Computed values

With r2SCAN+U, we obtain for Cu3GaO6 in Ibca a crystallographic density Dx of 5.97 g cm⁻³. Calculations on TiO in P-62m (no spin) with r2SCAN+U yield an incompressibility of 227 GPa.